hexagonal CsTaW₆S₁₄ (space group P-6) by r2SCAN+rVV10 => shear elastic modulus 21 GPa, elastic modulus 52 GPa
Ga3CrO6 (space group Amm2) by r2SCAN+U => largest site-resolved magnetic moment 2.42 Bohr magnetons, spontaneous magnetization 0.00 T, FM stabilisation energy against the most favourable competing order -9 meV per magnetic atom
orthorhombic KLiCuPO₄ (space group P2₁2₁2) by HSE06 => average volume per atom 12.6 Å^3/atom
orthorhombic Sc₂Ni₂In (space group Immm), (112) facet by RPBE => RPBE adsorption energy of N -0.81 eV
cubic Ni₆OsZn (space group Fm-3m), (110) facet by r2SCAN => WF 4.55 eV
Zr5C3S2 (space group R-3m), (01-18) surface by r2SCAN => WF 3.26 eV
cubic Nb₃Re (space group Fm-3m) by r2SCAN => density ρ 11.41 g cm⁻³, E_hull (compound itself excluded from the hull) 4 meV atom⁻¹, cohesive energy per atom 6.88 eV per atom, density of states at the Fermi energy 0.66 per eV per atom
tetragonal AlHfTe (space group P4/nmm) by r2SCAN, with faces that a learned potential relaxed and DFT didn't => formation energy of a 5 nm nanoparticle from MLIP-relaxed slabs (no DFT relaxation) -0.365 eV per atom
rhombohedral Sr₂Cd₂As₂S (space group R-3m) by r2SCAN+rVV10 => shear elastic modulus 33 GPa, elastic modulus 83 GPa
triclinic Cu₅O₅N (space group P-1) by r2SCAN+U+rVV10 => ΔEf -0.69 eV per atom
tetragonal Pr₇BiO₈I₈ (space group P4mm) by the study of doping limits (r2SCAN+rVV10, against HSE06's band edges) => n-type dopability limit below the conduction-band minimum (CBM) 1.13 eV
monoclinic Zn₅TeS₆ (space group C2/c) by r2SCAN+rVV10 => density ρ 4.35 g cm⁻³, cohesive energy per atom 3.22 eV per atom
rhombohedral MgGe₃Se₆ (space group R3) by r2SCAN+rVV10 => calculated band gap 0.28 eV
cubic BaPdAl (space group P2₁3), (110) facet by r2SCAN => WF 2.24 eV
CaAs (space group P-62m) by r2SCANh => ΔEf -1.30 eV per atom
monoclinic CuGaSiTe₂Se₂ (space group C2) by DD-r2SCANH with spin-orbit coupling => smallest vertical gap relative to the band gap Eg, both from DD-r2SCANH 0.30 eV